DFT results

Q: What does PBEsol give for Mg-doped m-HfO₂ (P21/c), 3.12 cat% Mg, with 1.56% compensating O vacancies (clamped to the polar phase's (001) plane at -3% biaxial strain, in its own lowest orientation, one quasi-random Hf31MgO63 cell) (remark: not checked against measurements)?
A: The film energy relative to the polar orthorhombic phase (Pca2_1) film is -48.2 meV per formula unit.

Q: What does r2SCAN give for antipolar orthorhombic (Pbca) HfO2 with Ti on 6.25% of the cation sites (clamped to the polar phase's (111) plane at +2% biaxial strain, in its own lowest orientation, one quasi-random Hf30Ti2O64 cell) (remark: not checked against measurements)?
A: The film energy relative to the polar orthorhombic phase (Pca2_1) film is 9.5 meV per formula unit.

Q: What does HSE06 on r2SCAN+rVV10 geometries give for Ga-doped antipolar orthorhombic Pbca Hf₀.₅Zr₀.₅O₂ with 6.25% Ga on the cation sites and 1.56% charge-compensating O vacancies on the O sites (clamped to the polar phase's (001) plane at +2% biaxial strain, in its own lowest orientation, one quasi-random Hf15Zr15Ga2O63 cell) (remark: not checked against measurements)?
A: The film energy relative to the polar orthorhombic phase (Pca2_1) film is 7.2 meV per formula unit.

Task: estimate the HSE06 on r2SCAN+rVV10 geometries result for antipolar orthorhombic (Pbca) Hf0.5Zr0.5O2 with Mg on 3.12% of the cation sites and compensating vacancies on 1.56% of the O sites (clamped to the polar phase's (111) plane at -3% biaxial strain, in its own lowest orientation, one quasi-random Zr16Hf15MgO63 cell) (remark: not checked against measurements).
Answer: film energy relative to the polar orthorhombic phase (Pca2_1) film -17.7 meV per formula unit

Task: estimate the LDA result for Y-doped polar orthorhombic Hf₀.₅Zr₀.₅O₂ (Pca2₁) with Y on 6.25% of cation sites and charge-compensating vacancies on 1.56% of O sites (clamped to the polar phase's (001) plane at 0% biaxial strain, in its own lowest orientation, one quasi-random Hf15Zr15Y2O63 cell) (remark: not checked against measurements).
Answer: film energy relative to the polar orthorhombic phase (Pca2_1) film 0.0 meV per formula unit

Task: estimate the PBEsol result for non-polar orthorhombic (Pbcn) HfO2 with Ca on 3.12% of the cation sites and compensating vacancies on 1.56% of the O sites (clamped to the polar phase's (001) plane at -2% biaxial strain, in its own lowest orientation, one quasi-random Hf31CaO63 cell) (remark: not checked against measurements).
Answer: film energy relative to the polar orthorhombic phase (Pca2_1) film 49.3 meV per formula unit

Task: estimate the r2SCAN+rVV10 result for Ce-doped antipolar orthorhombic Pbca ZrO₂ with 6.25% of the cation sites occupied by Ce (clamped to the polar phase's (001) plane at -2% biaxial strain, in its own lowest orientation, one quasi-random Zr30Ce2O64 cell) (remark: not checked against measurements).
Answer: film energy relative to the polar orthorhombic phase (Pca2_1) film -39.1 meV per formula unit

Q: What does HSE06 on r2SCAN+rVV10 geometries give for tetragonal (P42/nmc) ZrO2 with Ca on 3.12% of the cation sites and compensating vacancies on 1.56% of the O sites (clamped to the polar phase's (001) plane at 0% biaxial strain, in its own lowest orientation, one quasi-random Zr31CaO63 cell) (remark: the same calculation in r2SCAN+rVV10 missed its lab check)?
A: The film energy relative to the polar orthorhombic phase (Pca2_1) film is 26.7 meV per formula unit.

Q: What does LDA give for monoclinic (P21/c) Hf0.5Zr0.5O2 with Ca on 3.12% of the cation sites and compensating vacancies on 1.56% of the O sites (clamped to the polar phase's (111) plane at +3% biaxial strain, in its own lowest orientation, one quasi-random Zr16Hf15CaO63 cell) (remark: not checked against measurements)?
A: The film energy relative to the polar orthorhombic phase (Pca2_1) film is -44.3 meV per formula unit.

Q: What does r2SCAN give for Ge-doped tetragonal ZrO₂ (P42/nmc) with 6.25% of the cation sites substituted (clamped to the polar phase's (001) plane at -2% biaxial strain, in its own lowest orientation, one quasi-random Zr30Ge2O64 cell) (remark: the same calculation in r2SCAN+rVV10 missed its lab check)?
A: The film energy relative to the polar orthorhombic phase (Pca2_1) film is -19.1 meV per formula unit.

Q: What does r2SCAN+rVV10 give for polar orthorhombic (Pca21) ZrO2 with Ti on 6.25% of the cation sites (clamped to the polar phase's (001) plane at +1% biaxial strain, in its own lowest orientation, one quasi-random Zr30Ti2O64 cell) (remark: not checked against measurements)?
A: The film energy relative to the polar orthorhombic phase (Pca2_1) film is -4.2 meV per formula unit.

Q: What does PBEsol give for tetragonal (P42/nmc) Hf0.5Zr0.5O2 with Ge on 6.25% of the cation sites (clamped to the polar phase's (111) plane at 0% biaxial strain, in its own lowest orientation, one quasi-random Hf15Zr15Ge2O64 cell) (remark: the same calculation in r2SCAN+rVV10 missed its lab check)?
A: The film energy relative to the polar orthorhombic phase (Pca2_1) film is 7.6 meV per formula unit.

Task: estimate the HSE06 on r2SCAN+rVV10 geometries result for Sc-doped m-ZrO₂ (P21/c), 6.25 cat% Sc, with 1.56% compensating O vacancies (clamped to the polar phase's (001) plane at -3% biaxial strain, in its own lowest orientation, one quasi-random Zr30Sc2O63 cell) (remark: not checked against measurements).
Answer: film energy relative to the polar orthorhombic phase (Pca2_1) film -46.5 meV per formula unit

Q: What does HSE06 on r2SCAN+rVV10 geometries give for tetragonal (P42/nmc) Hf0.5Zr0.5O2 with Al on 6.25% of the cation sites and compensating vacancies on 1.56% of the O sites (clamped to the polar phase's (111) plane at +2% biaxial strain, in its own lowest orientation, one quasi-random Hf15Zr15Al2O63 cell) (remark: the same calculation in r2SCAN+rVV10 missed its lab check; the tetragonal cell is distorted, and is tetragonal only on average)?
A: The film energy relative to the polar orthorhombic phase (Pca2_1) film is 9.0 meV per formula unit.

Q: What does r2SCAN+rVV10 give for Si-doped tetragonal HfO₂ (P42/nmc) with 6.25% of the cation sites substituted (clamped to the polar phase's (111) plane at -1% biaxial strain, in its own lowest orientation, one quasi-random Hf30Si2O64 cell) (remark: this method missed its lab check; the tetragonal cell is distorted, and is tetragonal only on average)?
A: The film energy relative to the polar orthorhombic phase (Pca2_1) film is -30.4 meV per formula unit.

Task: estimate the r2SCAN result for Al-doped antipolar orthorhombic Pbca HfO₂ with 6.25% Al on the cation sites and 1.56% charge-compensating O vacancies on the O sites (clamped to the polar phase's (001) plane at +1% biaxial strain, in its own lowest orientation, one quasi-random Hf30Al2O63 cell) (remark: not checked against measurements).
Answer: film energy relative to the polar orthorhombic phase (Pca2_1) film 7.6 meV per formula unit

Task: estimate the r2SCAN+rVV10 result for Mg-doped polar orthorhombic ZrO₂ (Pca2₁) with Mg on 3.12% of cation sites and charge-compensating vacancies on 1.56% of O sites (clamped to the polar phase's (001) plane at -2% biaxial strain, in its own lowest orientation, one quasi-random Zr31MgO63 cell) (remark: not checked against measurements).
Answer: film energy relative to the polar orthorhombic phase (Pca2_1) film -24.5 meV per formula unit

Q: What does PBEsol give for antipolar orthorhombic (Pbca) ZrO2 (clamped to the polar phase's (001) plane at -2% biaxial strain, in its own lowest orientation) (remark: not checked against measurements)?
A: The film energy relative to the polar orthorhombic phase (Pca2_1) film is -39.1 meV per formula unit.

Task: estimate the RPA@r2SCAN on r2SCAN+rVV10 geometries result for polar orthorhombic (Pca21) HfO₂ (clamped to the polar phase's (001) plane at +2% biaxial strain, in its own lowest orientation) (remark: not checked against measurements).
Answer: film energy relative to the polar orthorhombic phase (Pca2_1) film -13.4 meV per formula unit

Q: What does PBEsol give for t-Hf₀.₅Zr₀.₅O₂ (P42/nmc) (clamped to the polar phase's (111) plane at -2% biaxial strain, in its own lowest orientation, one quasi-random Hf16Zr16O64 cell) (remark: the same calculation in r2SCAN+rVV10 missed its lab check; the tetragonal cell is distorted, and is tetragonal only on average)?
A: The film energy relative to the polar orthorhombic phase (Pca2_1) film is 14.8 meV per formula unit.

Task: estimate the r2SCAN+rVV10 result for monoclinic Hf₀.₅Zr₀.₅O₂ (P21/c) alloyed with Ce at 6.25% of the metal sites (clamped to the polar phase's (001) plane at +1% biaxial strain, in its own lowest orientation, one quasi-random Hf15Zr15Ce2O64 cell) (remark: not checked against measurements).
Answer: film energy relative to the polar orthorhombic phase (Pca2_1) film -23.3 meV per formula unit

Q: What does LDA give for antipolar orthorhombic (Pbca) ZrO2 with Ba on 3.12% of the cation sites and compensating vacancies on 1.56% of the O sites (clamped to the polar phase's (111) plane at -2% biaxial strain, in its own lowest orientation, one quasi-random Zr31BaO63 cell) (remark: not checked against measurements)?
A: The film energy relative to the polar orthorhombic phase (Pca2_1) film is -25.0 meV per formula unit.

Q: What does HSE06 on r2SCAN+rVV10 geometries give for Gd-doped m-Hf₀.₅Zr₀.₅O₂ (P21/c), 6.25 cat% Gd, with 1.56% compensating O vacancies (clamped to the polar phase's (111) plane at +3% biaxial strain, in its own lowest orientation, one quasi-random Hf15Zr15Gd2O63 cell) (remark: not checked against measurements)?
A: The film energy relative to the polar orthorhombic phase (Pca2_1) film is -35.1 meV per formula unit.

Task: estimate the HSE06 on r2SCAN+rVV10 geometries result for monoclinic HfO₂ (P21/c) alloyed with Ce at 6.25% of the metal sites (clamped to the polar phase's (111) plane at +2% biaxial strain, in its own lowest orientation, one quasi-random Hf30Ce2O64 cell) (remark: not checked against measurements).
Answer: film energy relative to the polar orthorhombic phase (Pca2_1) film 3.6 meV per formula unit